Simulation summary

| Formula | System | Theory | Remark | Result |
|---|---|---|---|---|
| adlayer of (CH3)3CN on the Si termination of NbSi2(10-12) | 1.53 nm² of surface per periodic cell | rev-vdW-DF2 | - | φ (coverage 2.6 nm⁻²) 3.61 eV; Bader net charge per adsorbed species (mean) at 2.6/nm² -1.37 e; φ (coverage 3.3 nm⁻²) 3.59 eV; Bader net charge per adsorbed species (mean) at 3.3/nm² -1.28 e; φ (coverage 3.9 nm⁻²) 3.37 eV; Bader net charge per adsorbed species (mean) at 3.9/nm² -1.38 e |
| initially bare Cu(110), after adsorbing 8.4 Cl per nm² | 0.72 nm² cell | r2SCAN+rVV10 | this method missed its lab check on level shifts | Φ 6.07 eV; modification-induced work function change, ΔΦ 1.53 eV |
| Mo(110) with 3.6 × 10¹⁴ F atoms/cm² adsorbed onto its 0.5 ML (2×1) phase of threefold-hollow O | simulation cell with a 1.12 nm² cross-section parallel to the surface | r2SCAN+rVV10 | this method missed its lab check on level shifts | Φ 5.74 eV; modification-induced work function change, ΔΦ 0.56 eV |
| adsorbed layer of N atoms on Ru(10-15) | 1.35 nm² of surface per periodic cell | rev-vdW-DF2 | the surface itself rearranges | φ (coverage 14.8 nm⁻²) 5.93 eV; Bader net charge per adsorbed species (mean) at 14.8/nm² -0.82 e; φ (coverage 18.5 nm⁻²) 6.24 eV; Bader net charge per adsorbed species (mean) at 18.5/nm² -0.78 e; φ (coverage 19.2 nm⁻²) 6.29 eV; Bader net charge per adsorbed species (mean) at 19.2/nm² -0.77 e |